First-principles data

Task: estimate the MACE-MPA-0 (machine-learned potential) result for an ordered Mg0.5Zn0.5Se(11-20) slab [R3m] (4.1 Å film).
Answer: surface energy per unit area 0.30 J/m^2

Q: What does PBE+D4 give for an AlGaNP(11-20) slab [R3m] (7.0 Å film)?
A: The electron affinity (EA) is 4.13 eV.

Q: What does DFT-LDA give for GeSc2Te4 [I-4m2]?
A: The enthalpy of formation is -0.83 eV per atom.

Q: What does GGA-PBEsol give for zinc-blende Si0.5Ge0.5?
A: The computed VBM–CBM gap is 0.47 eV.
In experiments on Si0.5Ge0.5 (alloy, amorphous), the optical gap is 1.45 eV (film, hydrogenated a-Si,Ge:H, about 50 at.% Ge, glow discharge, Tauc plot).